Compound  System  Functional  Remark  Result
the reaction CH3CH2I* → C2H5* + I* on Co(0001)  -  RPBE//rev-vdW-DF2  not checked against measurements  ΔrE for separately adsorbed species -0.87 eV
the reaction CHNH2* → CNH2* + H* on Ru(10-11)  -  rev-vdW-DF2  not checked against measurements  ΔrE for separately adsorbed species -0.65 eV
the reaction Ru(cyclo[CH2CHCHCHCHCH])(C6H6)* → Ru(C6H6)* + cyclo[CH2CHCHCHCHCH]* on Ru/Si-terminated CsCl-type RuSi(110)  -  rev-vdW-DF2  this method puts whole depositions too far uphill  ΔrE for separately adsorbed species -1.20 eV
reaction Mo(N(CH3)2)3* → Mo(N(CH3)2)2* + N(CH3)2* on Mo(321)  -  r2SCAN+rVV10//rev-vdW-DF2  this method puts whole depositions too far uphill  ΔrE for separately adsorbed species -1.22 eV
amorphous SiO2 with 4.1 OH/nm²  reaction O-H* + Hf(OiPr)4 → O-Hf(OiPr)3* + iPrOH (Hf(OiPr)4 = tetraisopropoxohafnium) at a full inhibitor layer of acetic acid (bound by AcOH + OH* → C2H3O2* + H2O; 3.4 per nm²), 1.45 nm² periodic slab model  optB88-vdW//r2SCAN+rVV10  not checked against measurements; one patch of a glass that a learned potential made; the slab has a lower form  ΔE_rxn (separated reactants → adsorbed products) -1.41 eV
otherwise uncovered silicon (001) surface with 2×1 periodicity  reaction H* + H* → H2(g) (recombinative desorption) at the two atoms of one dimer (Si-H and C-H), 2.36 nm² simulation cell  r2SCAN+rVV10  not checked against measurements  reaction energy to the separated products 2.19 eV; reaction energy to the adsorbed products, before desorption 2.15 eV; product desorption energy 0.04 eV
H-terminated AlN(0001)  reaction Mg(C5H5)2(g) + H* → MgC5H5* + C5H6(g) (exchange with a surface group; the molecule's C atom bonds to the surface group's H atom, and the rest of the molecule stays on the surface) at a surface Al atom, 0.75 ML H coverage, 1.00 nm² surface cell  HSE06-D3(BJ)//r2SCAN+rVV10  not checked against measurements; other bonds change too; the product isn't quite the equation's  energy of reaction between isolated reactants and isolated products 0.83 eV; product desorption energy 3.94 eV
loss of one H atom from adsorbed SiH2Br2 to the surface, forming SiHBr2* and H*, on Si-terminated TiSi2 (C54) (111)  -  rev-vdW-DF2  not checked against measurements  ΔrE for separately adsorbed species -0.56 eV
the reaction CHCO* + O* → CCO* + OH* on Cu(111)  -  RPBE//rev-vdW-DF2  not checked against measurements  ΔrE for separately adsorbed species -0.56 eV
amorphous HfO2 with 6.7 OH/nm²  reaction O-H* + MoOF4 → O-MoOF3* + HF, 1.19 nm² periodic slab model  r2SCAN+rVV10  not checked against measurements; one patch of a glass that a learned potential made  ΔE_rxn (separated reactants → adsorbed products) -1.47 eV; ΔE, separated reactants → separated products -0.68 eV; ΔEr for non-interacting reactants going to non-interacting products, with the surface annealed -1.46 eV; by-product desorption energy 0.79 eV
P-doped amorphous SiO2 (PSG) with eight Si atoms for every P atom (simulation cell Si32P4O74)  reaction P-O + HCl → P-Cl + H-O of one molecule with one P-O bond, for cleavage of one 1.58 Å bond chosen for its low final-state energy, with attack on P bound to 4 O and the leaving O bridging 1 P and 1 Si at 143°  PBE0-D3(BJ) on r2SCAN+rVV10 geometries  the same calculation in r2SCAN+rVV10 missed its lab check on reaction energies; the glass is a bond-switching model  net reaction energy E_rxn (reference: molecule in vacuum and empty glass matrix, negative values favorable) -0.19 eV
amorphous Si3N4, surface groups: 4.3 NH2/nm² + 4.3 NH/nm²  reaction [C5H7O2]* + Ru(tmm)(CO)3 → [C5H7O2]Ru(tmm)(CO)2* + CO (Ru(tmm)(CO)3 = tricarbonyl(trimethylenemethane)ruthenium) at a full inhibitor layer of acetylacetone (enol) (bound by Hacac + NH2* → C5H7O2* + NH3; 3.4 per nm²), less one molecule per cell,, 1.16 nm² periodic slab model  r2SCAN+rVV10  not checked against measurements; its edge-sharing tetrahedra may be unusually reactive; one patch of a glass that a learned potential made; the slab has a lower form  ΔE_rxn (separated reactants → adsorbed products) 0.50 eV; ΔE, separated reactants → separated products 0.69 eV
SiF3I(ads) → SiF2I(ads) + F(ads) on Si-terminated TaSi2(10-12)  -  r2SCAN+rVV10//rev-vdW-DF2  not checked against measurements  ΔrE for separately adsorbed species -0.51 eV
TiN(111) covered by a complete O layer continuing the N sublattice, with H on one third of the O atoms  reaction O-H* + MoOCl4 → O-MoCl4(OH)*, 0.93 nm² periodic slab model  r2SCAN+rVV10  not checked against measurements  ΔE_rxn (separated reactants → adsorbed products) -1.72 eV
loss of one H atom from adsorbed C2H2 to the Al/Sc-terminated Al3Sc(111) surface, leaving CHC* and H*  -  optB88-vdW//rev-vdW-DF2  not checked against measurements  ΔrE for separately adsorbed species 0.35 eV
bare tungsten(110)  reaction MoCl5 → MoCl4* + Cl* at a full inhibitor layer of trimethoxy(propyl)silane (bound by Si(nPr)(OMe)3 → SiC5H13O2* + CH2O* + ½ H2; 2.0 per nm²), 1.48 nm² periodic slab model  optB88-vdW//r2SCAN+rVV10  not checked against measurements; the reference layer relaxed to a lower form  ΔE_rxn (separated reactants → adsorbed products) -1.86 eV
reaction cyclo[C(CH3)N(CH3)SiHN(CH3)]* → SiHN(C(CH3)(NCH3))(CH3)* on Ir(111)  -  RPBE//rev-vdW-DF2  not checked against measurements  ΔrE for separately adsorbed species -0.13 eV
HCOO(ads) → CO2(ads) + H(ads) on the Rh(111) surface  -  rev-vdW-DF2  not checked against measurements  ΔrE for separately adsorbed species 0.16 eV
a-SiCN:H (21 at.% H, Si46N32C26H28)  reaction Si-N + HF → Si-F + H-N of one molecule with one Si-N bond, search over bonds of this kind, lowest result  r2SCAN+rVV10  this method missed its lab check on reaction energies; the glass is a bond-switching model; this glass's gap and easiest reactions may be those of defects  net reaction energy E_rxn (reference: molecule in vacuum and empty glass matrix, negative values favorable) -2.20 eV
SiHF3* -> SiF3* + H* on δ-Ni2Si(100) with Ni termination, in the b < a < c setting  -  rev-vdW-DF2  not checked against measurements  ΔrE for separately adsorbed species -0.08 eV
the reaction cyclo[C(CH3)(SiH3)CHCHCHCH]* → (MeCp)* + SiH3* on Sc/Si-terminated ScSi(010) (axes c < a < b)  -  RPBE//rev-vdW-DF2  not checked against measurements; the program warned about an electronic state  ΔrE for separately adsorbed species -1.37 eV
a-ZrO2  reaction Zr-O + NH3 → Zr-NH2 + H-O of one molecule with one Zr-O bond, search over bonds of this kind, lowest result  r2SCAN on r2SCAN+rVV10 geometries  the same calculation in r2SCAN+rVV10 missed its lab check on reaction energies; a learned potential made the glass; the search is unsure in glasses with a metal; the attacked bond doesn't fully break  net reaction energy E_rxn (reference: molecule in vacuum and empty glass matrix, negative values favorable) 0.17 eV
reaction Cu(Me-amd)* → Cu* + Me-amd* on Al-terminated θ-CuAl2(001)  Me-amd: N,N'-dimethylacetamidinate  RPBE//rev-vdW-DF2  this method puts whole depositions too far uphill; the surface itself rearranges  ΔrE for separately adsorbed species -0.16 eV
*CHOH → *CH + *OH on the Al-terminated (110) facet of Al3Ta  -  rev-vdW-DF2  not checked against measurements  ΔrE for separately adsorbed species -1.80 eV
SiCl3(ads) → SiCl2(ads) + Cl(ads) on the Ni(111) surface  -  optB88-vdW//rev-vdW-DF2  not checked against measurements  ΔrE for separately adsorbed species -0.60 eV
splitting of adsorbed SiF3CH3 into adsorbed SiF2CH3 and one F adatom on the Si-terminated (112) face of tetragonal MoSi2 precovered with fluorine at an areal density of 14.5 atoms/nm²  periodic surface cell of 1.24 square nanometres  r2SCAN+rVV10//rev-vdW-DF2  not checked against measurements; the surface itself rearranges; the layer rearranges into a lower form than its reference; an adsorbed state may be short-lived; the layer rearranges into a higher form than its reference, and a lower one may exist; the layer has a lower arrangement that the search missed; may include a further rebuilding of the surface  ΔrE for separately adsorbed species 1.07 eV
amorphous TiO2 with 4.1 OH/nm²  reaction [C4H10O3P]H* + Hf(NMe2)4 → [C4H10O3P]Hf(NMe2)3* + HNMe2 (Hf(NMe2)4 = tetrakis(dimethylamido)hafnium) at a full inhibitor layer of butylphosphonic acid (bound by BuPO3H2 + OH* → PC4H10O3* + H2O; 3.4 per nm²), 1.46 nm² periodic slab model  optB88-vdW//r2SCAN+rVV10  not checked against measurements; one patch of a glass that a learned potential made; the separated products may be too high  ΔE, separated reactants → separated products -1.83 eV
elementary step Ir(CH2CHCH2)2* + H* → Ir(CH2CHCH2)* + CH3CHCH2* on Al/Ir-terminated IrAl(110)  -  r2SCAN+rVV10//rev-vdW-DF2  this method puts whole depositions too far uphill; a bond is so stretched that an adsorbate may be little more than its pieces  ΔrE for separately adsorbed species 0.02 eV
dissociation of TaNF3* into TaNF2* and F* on N-terminated ε-TaN(10-11)  -  optB88-vdW//rev-vdW-DF2  this method puts whole depositions too far uphill  ΔrE for separately adsorbed species -0.55 eV
cleavage of AlH(CH3)Cl* into AlHCl* and CH3* on γ-TiAl(110) terminated by Al  -  RPBE//rev-vdW-DF2  this method puts whole depositions too far uphill  ΔrE for separately adsorbed species 0.31 eV
AlH3Br(ads) → AlH2Br(ads) + H(ads) on Al-terminated Al3Ti(110)  -  rev-vdW-DF2  this method puts whole depositions too far uphill  ΔrE for separately adsorbed species -0.10 eV
dissociation step *Al(CH3)2 → *Al(CH3) + *CH3 on the (110) facet of RhAl terminated by both Al and Rh  -  r2SCAN+rVV10//rev-vdW-DF2  this method puts whole depositions too far uphill  ΔrE for separately adsorbed species -0.35 eV